- HgCd2S3 (mercury cadmium sulfide) [Cmc21, #36], holes: HSE06 + SOC thermopower at 600 K for a doping level of 1e+18 cm⁻³ 663 μV/K, thermopower at 600 K for a doping level of 1e+19 cm⁻³ 466 μV/K, thermopower at 600 K for a doping level of 1e+20 cm⁻³ 273 μV/K, thermopower at 600 K for a doping level of 1e+21 cm⁻³ 110 μV/K
- NaSH [P21/m], electrons: HSE06 + SOC thermopower at 600 K for a doping level of 1e+18 cm⁻³ -453 μV/K, thermopower at 600 K for a doping level of 1e+19 cm⁻³ -259 μV/K, thermopower at 600 K for a doping level of 1e+20 cm⁻³ -99 μV/K
- Zr2La2O5Se2 [I4/mmm, #139], holes: HSE06 + SOC thermopower at 600 K for a doping level of 1e+18 cm⁻³ 527 μV/K, thermopower at 600 K for a doping level of 1e+19 cm⁻³ 329 μV/K, thermopower at 600 K for a doping level of 1e+20 cm⁻³ 140 μV/K, thermopower at 600 K for a doping level of 1e+21 cm⁻³ 55 μV/K
- MgZn3S4 [Pm], electrons: r2SCAN + SOC thermopower at 600 K for a doping level of 1e+18 cm⁻³ -389 μV/K, thermopower at 600 K for a doping level of 1e+19 cm⁻³ -200 μV/K, thermopower at 600 K for a doping level of 1e+20 cm⁻³ -65 μV/K